Computed values

rhombohedral yttrium scandate (R-3), (10-11) facet, 9.1 Å film by MACE-MPA-0+D3(BJ) (machine-learned potential) → E_surf 1.97 J/m^2
rhombohedral Pt2NiGe4 (R-3m), (11-20) facet, 5.9 Å film by MACE-MPA-0 (machine-learned potential) → E_surf 0.89 J/m^2
trigonal SrAu2AgZn2 (P-3m1), (10-10) facet, 15.4 Å film by PET-MAD-S 1.6 (machine-learned potential) → E_surf 1.04 J/m^2
orthorhombic Mg3Au2Zn2 (Cmmm), (110) facet, 11.9 Å film by optPBE-vdW → E_surf 0.98 J/m^2
tetragonal B2CS (I-42d), (110) facet, 8.8 Å film by GGA-PBEsol → E_surf 1.84 J/m^2
CaFeSn3 (I4mm), (100) surface, 9.4 Å film by GGA-PBEsol (remark: doubtful: the cells may differ in a second way, such as a distortion that only some of them made, so their differences needn't come from the stated change) → E_surf 0.75 J/m^2
tetragonal ZrRuPdGa (I-4m2), (100) facet, 6.3 Å film by PET-OMat-S (machine-learned potential) → E_surf 1.67 J/m^2
hexagonal TiZn3 (P6_3/mmc), (0001) facet, 10.7 Å film by GGA-PBEsol → E_surf 1.63 J/m^2
B2 zirconium cobalt, (110) facet, 6.7 Å film by SevenNet-l3i5 (machine-learned potential) (remark: not the ground state) → E_surf 1.40 J/m^2
monoclinic W3Mo2Ge2Si8 (C2/m), (110) facet, 7.8 Å film by r²SCAN → E_surf 2.40 J/m^2
rhombohedral SrCa2Zn2Si2 (R-3m), (11-20) facet, 4.2 Å film by GGA-PBEsol → E_surf 0.92 J/m^2
monoclinic Sr2Ni2Sn2N (C2/m), (010) facet, 10.4 Å film by GGA-PBEsol → E_surf 1.08 J/m^2
Nb2Fe (I4/mmm), (100) surface, 4.7 Å film by PET-OMat-S (machine-learned potential) → E_surf 2.45 J/m^2
NiAs-type NbS (P63/mmc), (10-10) surface, 11.3 Å film by r²SCAN+D3(BJ)-ATM → E_surf 1.12 J/m^2
SrAuSbSe3 (P21/m), (010) surface, 6.0 Å film by HSE (remark: doubtful: it includes the strain energy of another functional's geometry) → E_surf 0.40 J/m^2
trigonal potassium hexachloroniobate(IV) (P-3m1), (0001) facet, 11.3 Å film by OFR2 (remark: doubtful: it includes the strain energy of another functional's geometry) → E_surf 0.07 J/m^2